First-principles data

wz-GaN with a cation-site Lu concentration of 16.7%, (0001) film, -2% biaxial strain, one Ga₄₀Lu₈N₄₈ SQS by DFT (LDA) (remark: the same calculation in HSE06 missed its lab check) → theoretical E_gap (counting any defect levels) 2.3 eV
AlN with 16.7% cation-site Er doping in the layered-hexagonal (h-BN-type) phase, layers held planar, zero external stress, random alloy modelled by one Al₄₀Er₈N₄₈ SQS by DFT-PBEsol (remark: the same calculation in HSE06 missed its lab check; 4f levels left out) → theoretical E_gap (counting any defect levels) 2.1 eV